Relaxed structures from a DFT study of P on Sb's site at the Ga core of the 90° Shockley partial in GaSb (F-43m)

They can include metastable forms and reference structures, such as a clean host or a free molecule. Learned potentials proposed many of the starting structures, and made any amorphous part.

The defect in the dipole's cell (Ga288PSb287, charge +2), relaxed in r2SCAN:
576
Lattice="21.2393 -21.3152 0.0118 23.7565 21.3152 -0.032 0 0 17.3492" pbc="T T T"
Sb 22.121 -18.2 0.013
Ga 24.602 -17.305 0.014
Sb 16.97 -14.633 0.01
Sb 24.485 -14.648 0.009
Ga 19.478 -13.743 0.013
Ga 26.953 -13.717 0.003
Sb 11.88 -11.093 0.021
Sb 19.44 -11.079 0.009
Sb 26.918 -11.075 0.001
Ga 21.95 -10.202 0.006
Sb 29.426 -7.566 -0.005
Sb 21.983 -7.541 0.006
Ga 24.491 -6.655 0.001
Ga 31.92 -6.71 0.016
Ga 9.307 -6.62 0.016
Ga 16.98 -6.639 -0.002
Sb 31.967 -4.058 0.016
Sb 9.214 -3.953 0.018
Sb 24.611 -3.992 0.001
Ga 4.149 -3.103 0.018
Ga 19.659 -3.102 -0.001
Ga 27.122 -3.099 -0.006
Sb 20.009 -0.455 -0.002
Ga 1.229 0.455 0.031
Sb 22.844 3.102 -0.004
Sb 38.348 3.064 0.005
P 15.496 3.242 0.012
Ga 17.763 3.979 0.005
Ga 25.37 4.011 -0.006
Ga 40.844 4.022 -0.01
Sb 18.031 6.629 0.01
Sb 33.095 6.606 0.023
Sb 25.498 6.669 -0.002
Ga 20.52 7.527 -0.002
Ga 28.021 7.548 0.002
Ga 35.625 7.526 -0.006
Sb 13.126 10.179 -0.016
Sb 20.56 10.185 0.004
Sb 28.063 10.214 -0.001
Ga 15.612 11.042 0.025
Ga 23.049 11.093 -0.006
Ga 30.581 11.1 0.012
Sb 23.019 13.756 -0.009
Sb 30.557 13.772 -0.004
Ga 18.056 14.571 -0.015
Ga 25.513 14.652 -0.011
Sb 25.406 17.315 -0.018
Ga 20.403 18.183 -0.017
Sb 3.771 -0.444 0.096
Ga 8.62 0.434 0.085
Ga 33.07 3.912 0.069
Sb 15.584 13.679 0.066
Ga 34.466 -3.263 0.188
Ga 14.989 0.894 0.308
Sb 34.986 -0.682 0.697
Ga 12.692 0.714 1.309
Sb 37.626 -0.66 1.917
Sb 13.231 -3.858 2.001
Sb 11.914 3.185 2.003
Ga 14.382 4.082 1.963
Sb 30.627 -11.103 2.147
Ga 13.174 -6.548 2.095
Ga 15.848 -3.006 2.117
Sb 31.104 -0.502 2.119
Sb 23.728 -0.443 2.147
Ga 26.278 0.459 2.089
Ga 42.512 0.475 2.139
Sb 19.084 3.1 2.138
Sb 26.629 3.107 2.15
Ga 21.594 3.998 2.141
Ga 7.041 4.056 2.124
Sb 14.374 6.709 2.143
Ga 9.42 7.584 2.1
Ga 24.123 18.196 2.148
Sb 18.386 -18.189 2.179
Ga 20.878 -17.288 2.183
Sb 20.747 -14.634 2.178
Sb 28.188 -14.621 2.154
Ga 15.654 -13.79 2.18
Ga 23.241 -13.752 2.174
Sb 15.649 -11.101 2.171
Sb 23.197 -11.095 2.171
Ga 33.13 -10.296 2.162
Ga 10.621 -10.16 2.193
Ga 18.171 -10.2 2.18
Ga 25.688 -10.203 2.173
Sb 33.115 -7.669 2.167
Sb 10.635 -7.461 2.18
Sb 18.21 -7.525 2.184
Sb 25.714 -7.55 2.17
Ga 20.739 -6.654 2.176
Ga 28.209 -6.675 2.162
Sb 5.454 -3.966 2.196
Sb 20.866 -3.989 2.183
Sb 28.303 -4.018 2.163
Ga 38.003 -3.275 2.168
Ga 30.798 -3.161 2.188
Ga 23.393 -3.093 2.167
Ga 7.965 -3.025 2.229
Sb 16.394 -0.376 2.194
Ga 18.898 0.445 2.2
Ga 5.082 0.459 2.246
Sb 4.6 3.104 2.173
Ga 36.932 3.863 2.167
Ga 29.201 3.968 2.159
Sb 29.293 6.644 2.162
Sb 36.882 6.573 2.156
Sb 21.754 6.652 2.166
Ga 31.838 7.507 2.205
Ga 16.851 7.56 2.169
Ga 24.254 7.558 2.164
Sb 16.856 10.191 2.189
Sb 24.301 10.219 2.165
Sb 31.867 10.204 2.179
Ga 19.333 11.082 2.17
Ga 26.807 11.114 2.164
Sb 19.292 13.731 2.169
Sb 26.786 13.78 2.161
Ga 21.767 14.636 2.16
Ga 29.296 14.682 2.167
Sb 21.652 17.292 2.15
Sb 23.776 20.857 2.157
Ga 35.589 -6.819 2.275
Sb 34.285 3.011 2.291
Sb 35.559 -4.188 2.376
Sb 7.672 -0.36 2.41
Ga 33.548 0.444 2.613
Sb 12.687 -0.358 3.843
Ga 12.08 -2.957 4.215
Sb 41.226 -0.462 4.245
Ga 29.872 0.445 4.239
Ga 38.651 0.455 4.199
Sb 15.439 3.107 4.224
Ga 10.712 4.109 4.219
Sb 24.478 -14.651 4.344
Sb 16.967 -14.645 4.343
Ga 19.477 -13.754 4.345
Ga 26.96 -13.767 4.338
Sb 19.443 -11.091 4.342
Sb 26.905 -11.12 4.337
Ga 29.389 -10.257 4.322
Ga 14.392 -10.155 4.329
Ga 21.952 -10.212 4.34
Sb 21.987 -7.551 4.338
Sb 29.381 -7.623 4.33
Sb 14.411 -7.459 4.302
Ga 31.883 -6.857 4.335
Ga 24.49 -6.656 4.336
Ga 16.951 -6.584 4.341
Sb 31.881 -4.239 4.332
Sb 24.609 -3.998 4.331
Sb 17.038 -3.903 4.345
Ga 19.618 -3.079 4.345
Ga 27.114 -3.109 4.328
Sb 27.383 -0.453 4.3
Ga 1.25 0.464 4.329
Sb 22.834 3.11 4.313
Sb 38.317 3.099 4.32
Sb 8.234 3.223 4.313
Ga 17.922 3.978 4.331
Ga 25.369 4.006 4.312
Ga 40.842 4.01 4.308
Sb 18.036 6.635 4.339
Sb 10.659 6.735 4.256
Sb 25.51 6.671 4.326
Ga 20.523 7.53 4.334
Ga 35.626 7.512 4.335
Ga 13.147 7.556 4.317
Ga 28.034 7.562 4.325
Sb 13.128 10.189 4.33
Sb 20.562 10.184 4.334
Sb 28.086 10.237 4.327
Ga 23.049 11.092 4.334
Ga 30.61 11.146 4.337
Sb 23.013 13.752 4.33
Sb 30.621 13.837 4.328
Ga 18.055 14.591 4.347
Ga 25.505 14.643 4.327
Sb 25.387 17.303 4.319
Ga 20.409 18.2 4.314
Sb 22.128 -18.197 4.351
Ga 24.607 -17.301 4.352
Sb 11.88 -11.102 4.354
Ga 9.39 -6.497 4.357
Sb 39.216 -4.074 4.361
Sb 9.417 -3.783 4.357
Ga 4.119 -3.115 4.353
Sb 3.759 -0.453 4.352
Sb 19.989 -0.435 4.417
Ga 15.171 0.44 4.378
Ga 22.535 0.457 4.352
Sb 30.43 3.062 4.356
Sb 33.089 6.597 4.405
Ga 15.622 11.024 4.367
Sb 15.603 13.653 4.406
Ga 34.29 -3.292 4.542
Ga 33.052 3.9 4.465
Ga 8.79 0.65 4.677
Sb 33.8 -0.697 5.068
Ga 11.078 0.64 5.676
Sb 31.147 -0.675 6.261
Sb 37.665 -0.505 6.432
Ga 42.492 0.461 6.418
Sb 11.833 3.129 6.375
Ga 14.315 4 6.437
Ga 9.433 7.572 6.446
Sb 18.361 -18.199 6.515
Ga 20.861 -17.3 6.52
Sb 20.736 -14.643 6.519
Sb 28.191 -14.615 6.52
Ga 23.234 -13.765 6.516
Ga 15.7 -13.738 6.511
Sb 15.671 -11.066 6.495
Sb 23.187 -11.106 6.513
Sb 30.634 -11.107 6.488
Ga 33.129 -10.276 6.513
Ga 10.622 -10.165 6.522
Ga 18.189 -10.182 6.504
Ga 25.678 -10.22 6.505
Sb 25.695 -7.569 6.507
Sb 33.114 -7.644 6.526
Sb 10.635 -7.468 6.521
Sb 18.223 -7.515 6.495
Ga 20.75 -6.652 6.504
Ga 28.19 -6.715 6.502
Ga 13.168 -6.545 6.488
Sb 28.252 -4.07 6.504
Sb 5.432 -3.996 6.511
Sb 20.876 -3.993 6.499
Sb 13.217 -3.849 6.472
Ga 30.743 -3.278 6.482
Ga 37.962 -3.172 6.509
Ga 23.403 -3.096 6.5
Ga 7.932 -3.046 6.505
Sb 23.75 -0.447 6.509
Ga 26.257 0.479 6.489
Sb 4.608 3.122 6.507
Sb 19.122 3.093 6.506
Sb 26.601 3.124 6.494
Ga 21.631 3.988 6.495
Ga 29.156 4.006 6.49
Ga 37.036 3.992 6.527
Ga 7.066 4.065 6.511
Sb 14.337 6.647 6.485
Sb 21.758 6.65 6.502
Sb 29.276 6.671 6.504
Sb 36.947 6.661 6.502
Ga 16.824 7.52 6.509
Ga 24.26 7.548 6.496
Ga 31.814 7.547 6.54
Sb 16.846 10.162 6.533
Sb 24.303 10.21 6.5
Sb 31.858 10.229 6.515
Ga 19.329 11.056 6.503
Ga 26.809 11.098 6.497
Sb 19.301 13.704 6.5
Sb 26.779 13.764 6.493
Ga 21.766 14.643 6.496
Ga 29.286 14.656 6.492
Sb 21.656 17.304 6.488
Ga 24.13 18.209 6.488
Sb 23.8 20.874 6.464
Ga 35.598 -6.809 6.58
Sb 35.567 -4.177 6.649
Ga 15.81 -2.998 6.55
Sb 7.341 -0.429 6.614
Ga 4.862 0.459 6.556
Ga 18.679 0.452 6.578
Sb 34.515 3.063 6.636
Sb 16.077 -0.339 6.726
Ga 35.238 0.49 6.946
Sb 11.072 -0.41 8.198
Ga 30.134 0.451 8.542
Sb 14.442 -7.505 8.637
Ga 11.723 -3.004 8.551
Sb 27.548 -0.454 8.592
Sb 41.386 -0.465 8.625
Ga 38.902 0.437 8.551
Sb 30.459 3.094 8.635
Ga 10.703 4.08 8.563
Sb 10.65 6.708 8.613
Sb 22.13 -18.198 8.689
Ga 24.614 -17.305 8.69
Sb 16.97 -14.632 8.685
Sb 24.489 -14.648 8.684
Ga 19.477 -13.738 8.688
Ga 26.96 -13.721 8.678
Sb 11.879 -11.092 8.695
Sb 19.437 -11.072 8.683
Sb 26.922 -11.078 8.676
Ga 14.401 -10.186 8.667
Ga 21.949 -10.201 8.681
Ga 29.417 -10.216 8.66
Sb 29.428 -7.57 8.672
Sb 21.981 -7.539 8.681
Ga 24.489 -6.652 8.676
Ga 31.924 -6.721 8.691
Ga 9.308 -6.617 8.691
Ga 16.979 -6.636 8.673
Sb 31.969 -4.066 8.691
Sb 39.207 -4.103 8.654
Sb 17.102 -3.973 8.668
Sb 24.608 -3.989 8.676
Sb 9.218 -3.949 8.691
Ga 4.154 -3.098 8.693
Ga 19.654 -3.105 8.674
Ga 27.119 -3.096 8.668
Sb 20.012 -0.457 8.673
Ga 1.232 0.456 8.707
Ga 22.524 0.459 8.655
Sb 8.277 3.111 8.661
Sb 22.851 3.107 8.671
Sb 38.347 3.064 8.68
Sb 15.517 3.239 8.678
Ga 33.064 3.913 8.743
Ga 25.374 4.012 8.669
Ga 40.844 4.023 8.665
Ga 17.994 4.054 8.674
Sb 33.093 6.607 8.698
Sb 18.071 6.687 8.682
Sb 25.499 6.671 8.673
Ga 13.139 7.542 8.653
Ga 28.021 7.55 8.676
Ga 35.623 7.527 8.668
Ga 20.554 7.565 8.672
Sb 13.128 10.171 8.66
Sb 20.578 10.213 8.678
Sb 28.064 10.216 8.674
Ga 15.613 11.038 8.701
Ga 23.065 11.11 8.668
Ga 30.582 11.101 8.687
Sb 15.584 13.676 8.741
Sb 23.026 13.769 8.666
Sb 30.559 13.773 8.671
Ga 18.056 14.57 8.66
Ga 25.52 14.66 8.664
Sb 25.411 17.321 8.656
Ga 20.403 18.183 8.658
Sb 3.775 -0.44 8.773
Ga 8.605 0.434 8.755
Ga 34.466 -3.265 8.863
Ga 14.954 0.677 8.996
Sb 34.986 -0.683 9.372
Ga 12.668 0.654 10.012
Sb 37.626 -0.661 10.592
Sb 13.23 -3.855 10.678
Sb 11.886 3.143 10.707
Sb 28.194 -14.622 10.832
Ga 23.243 -13.752 10.848
Sb 15.647 -11.098 10.845
Sb 23.198 -11.095 10.844
Sb 30.632 -11.109 10.825
Ga 33.137 -10.309 10.846
Ga 25.689 -10.204 10.845
Sb 33.118 -7.679 10.844
Sb 25.714 -7.55 10.842
Ga 28.208 -6.674 10.835
Ga 13.173 -6.546 10.77
Sb 28.302 -4.017 10.835
Ga 38.003 -3.277 10.843
Ga 23.389 -3.09 10.843
Ga 15.855 -3.036 10.816
Sb 31.104 -0.502 10.792
Sb 23.727 -0.439 10.824
Ga 26.277 0.462 10.765
Ga 42.514 0.475 10.814
Sb 19.146 3.103 10.846
Sb 26.62 3.11 10.833
Ga 36.93 3.864 10.841
Ga 21.64 4.001 10.844
Ga 29.195 3.969 10.837
Ga 7.059 4.055 10.809
Ga 14.298 4.134 10.845
Sb 29.291 6.644 10.838
Sb 36.881 6.574 10.83
Sb 21.763 6.658 10.843
Ga 9.429 7.575 10.784
Ga 24.261 7.562 10.842
Sb 24.306 10.224 10.841
Ga 19.334 11.084 10.847
Ga 26.811 11.117 10.84
Sb 19.292 13.732 10.845
Sb 26.789 13.783 10.836
Ga 21.767 14.637 10.836
Ga 29.299 14.684 10.842
Sb 21.653 17.293 10.825
Ga 24.124 18.197 10.823
Sb 23.778 20.858 10.833
Sb 18.388 -18.188 10.852
Ga 20.88 -17.287 10.855
Sb 20.748 -14.633 10.851
Ga 15.653 -13.788 10.854
Ga 10.621 -10.16 10.868
Ga 18.169 -10.194 10.857
Sb 10.635 -7.461 10.855
Sb 18.206 -7.517 10.864
Ga 20.736 -6.652 10.852
Sb 5.458 -3.963 10.87
Sb 20.862 -3.987 10.859
Ga 30.798 -3.162 10.859
Ga 7.97 -3.022 10.903
Sb 16.412 -0.419 10.905
Ga 18.906 0.448 10.873
Ga 5.089 0.46 10.925
Sb 4.613 3.107 10.852
Sb 14.356 6.746 10.851
Ga 31.836 7.507 10.88
Ga 16.853 7.553 10.854
Sb 16.856 10.187 10.866
Sb 31.866 10.204 10.854
Ga 35.59 -6.822 10.95
Sb 34.283 3.011 10.964
Sb 35.559 -4.19 11.05
Sb 7.679 -0.357 11.091
Ga 33.547 0.444 11.287
Sb 12.685 -0.378 12.547
Ga 12.076 -2.974 12.9
Sb 41.226 -0.463 12.919
Ga 29.872 0.445 12.912
Ga 38.65 0.455 12.873
Ga 10.728 4.087 12.931
Sb 10.663 6.719 12.942
Sb 22.128 -18.197 13.024
Ga 24.608 -17.301 13.026
Sb 24.479 -14.651 13.018
Sb 16.966 -14.644 13.016
Ga 19.477 -13.754 13.017
Ga 26.961 -13.768 13.014
Sb 11.88 -11.102 13.029
Sb 19.443 -11.091 13.015
Sb 26.905 -11.121 13.01
Ga 29.389 -10.255 12.994
Ga 14.391 -10.154 13.004
Ga 21.952 -10.212 13.013
Sb 21.987 -7.551 13.012
Sb 29.381 -7.622 13.002
Sb 14.41 -7.458 12.978
Ga 31.883 -6.856 13.007
Ga 24.489 -6.656 13.008
Ga 16.951 -6.586 13.032
Ga 9.389 -6.5 13.032
Sb 31.881 -4.238 13.004
Sb 39.216 -4.075 13.037
Sb 24.609 -3.998 13.004
Sb 17.037 -3.906 13.049
Sb 9.414 -3.788 13.034
Ga 4.121 -3.115 13.026
Ga 19.617 -3.079 13.025
Ga 27.114 -3.108 13.001
Sb 3.763 -0.453 13.029
Sb 27.383 -0.453 12.974
Ga 1.252 0.464 13.005
Ga 22.537 0.457 13.031
Sb 15.437 3.104 13.024
Sb 22.833 3.11 13.027
Sb 30.43 3.063 13.03
Sb 38.317 3.099 12.993
Sb 8.24 3.227 13.013
Ga 17.922 3.976 13.008
Ga 25.369 4.006 13.007
Ga 40.841 4.01 12.98
Sb 18.034 6.634 13.024
Sb 25.509 6.671 13.005
Ga 20.522 7.529 13.01
Ga 35.626 7.512 13.01
Ga 13.146 7.554 13.037
Ga 28.034 7.561 13.002
Sb 13.127 10.187 13.029
Sb 20.561 10.183 13.01
Sb 28.086 10.236 13.004
Ga 15.621 11.022 13.044
Ga 23.048 11.092 13.009
Ga 30.609 11.145 13.013
Sb 23.013 13.752 13.005
Sb 30.621 13.835 13.004
Ga 18.055 14.59 13.023
Ga 25.506 14.643 13.002
Sb 25.387 17.303 12.994
Ga 20.409 18.199 12.989
Sb 19.991 -0.434 13.095
Ga 15.171 0.432 13.063
Ga 33.052 3.9 13.139
Sb 33.089 6.597 13.08
Sb 15.602 13.651 13.082
Ga 34.29 -3.291 13.216
Ga 8.8 0.655 13.362
Sb 33.8 -0.697 13.741
Ga 11.086 0.638 14.375
Sb 31.147 -0.675 14.934
Sb 37.665 -0.504 15.106
Ga 42.491 0.461 15.092
Sb 11.884 3.114 15.09
Ga 9.43 7.575 15.121
Sb 23.799 20.872 15.138
Sb 18.359 -18.199 15.187
Ga 20.858 -17.301 15.192
Sb 20.735 -14.644 15.191
Sb 28.188 -14.613 15.199
Ga 23.232 -13.765 15.19
Ga 15.7 -13.739 15.185
Sb 15.671 -11.067 15.169
Sb 23.186 -11.107 15.186
Sb 30.63 -11.104 15.161
Ga 33.121 -10.261 15.195
Ga 10.622 -10.166 15.198
Ga 18.191 -10.189 15.181
Ga 25.677 -10.22 15.177
Sb 25.695 -7.569 15.179
Sb 33.111 -7.633 15.203
Sb 10.635 -7.469 15.197
Sb 18.227 -7.524 15.176
Ga 20.752 -6.654 15.179
Ga 28.19 -6.714 15.174
Ga 13.169 -6.55 15.167
Sb 28.253 -4.069 15.177
Sb 5.43 -3.998 15.186
Sb 20.88 -3.995 15.175
Sb 13.215 -3.855 15.157
Ga 30.743 -3.277 15.154
Ga 37.962 -3.171 15.183
Ga 23.406 -3.099 15.175
Ga 7.93 -3.049 15.181
Sb 23.752 -0.451 15.186
Ga 4.868 0.457 15.234
Ga 18.674 0.451 15.249
Ga 26.259 0.477 15.165
Sb 4.599 3.119 15.185
Sb 19.055 3.095 15.217
Sb 26.61 3.122 15.177
Ga 21.583 3.986 15.198
Ga 29.163 4.005 15.169
Ga 37.037 3.992 15.201
Ga 7.052 4.066 15.195
Sb 14.348 6.602 15.196
Sb 21.748 6.645 15.18
Sb 29.278 6.67 15.18
Sb 36.947 6.66 15.177
Ga 16.816 7.517 15.196
Ga 24.253 7.543 15.174
Ga 31.815 7.546 15.216
Sb 16.843 10.159 15.21
Sb 24.298 10.206 15.176
Sb 31.859 10.228 15.19
Ga 19.326 11.051 15.18
Ga 26.805 11.096 15.173
Sb 19.3 13.699 15.176
Sb 26.776 13.761 15.169
Ga 21.764 14.641 15.172
Ga 29.284 14.654 15.167
Sb 21.655 17.302 15.162
Ga 24.129 18.208 15.162
Ga 35.597 -6.806 15.254
Sb 35.567 -4.175 15.323
Ga 15.8 -2.976 15.251
Sb 7.35 -0.43 15.295
Sb 34.517 3.063 15.309
Ga 14.403 3.935 15.324
Sb 16.073 -0.302 15.422
Ga 35.238 0.49 15.62
Sb 11.093 -0.413 16.887
Ga 11.719 -3.011 17.233
Ga 30.137 0.449 17.217
Ga 38.902 0.437 17.225
Ga 10.689 4.089 17.227
Ga 14.403 -10.19 17.342
Ga 29.412 -10.212 17.331
Sb 14.444 -7.511 17.313
Sb 39.207 -4.102 17.328
Sb 17.108 -3.975 17.343
Sb 27.551 -0.457 17.267
Sb 41.386 -0.465 17.299
Ga 22.521 0.454 17.329
Sb 8.272 3.109 17.336
Sb 30.468 3.093 17.31
Sb 10.65 6.716 17.284
Ga 13.141 7.553 17.327
